Crystal	Space group	Theory	Shortest center-to-vertex distance in the Pt coordination polyhedron [Å]	Longest Pt bond length in the first coordination shell [Å]
Pt2Ni2GeSi3	#6	GGA-PBEsol	2.410	2.929